DFT results

Within BEEF-vdW, Sc3ZnN [R-3c] (remark: doubtful: it includes the strain energy of another functional's geometry) is found to have a formation enthalpy of -1.0 eV per atom. Zn5S3Se2 [Imm2] was studied in r2SCAN meta-GGA, where its formation enthalpy equals -0.9 eV per atom. Within DFT (PBEsol), Ti5Pd [P4/mmm] is found to have a formation enthalpy of -0.2 eV per atom. Within PET-MAD-S 1.6+D3(BJ) (machine-learned potential), Ge3SSe5 [P31m] is found to have a formation enthalpy of -0.2 eV per atom. Ta3NbS8 [R3m] was studied in PET-OMat-S (machine-learned potential) (remark: doubtful: it includes the strain energy of another functional's geometry), where its formation enthalpy equals -1.0 eV per atom. Within TM, KAu3Sn3 [Pmmn] (remark: doubtful: it includes the strain energy of another functional's geometry) is found to have a formation enthalpy of -0.3 eV per atom. Hf3NbAl2 [P-3m1] was studied in vdW-DF-cx (remark: doubtful: it includes the strain energy of another functional's geometry), where its formation enthalpy equals -0.3 eV per atom. Mg3SnSe4 [I-42m] was studied in HSE06 hybrid DFT (remark: doubtful: it includes the strain energy of another functional's geometry), where its formation enthalpy equals -1.1 eV per atom.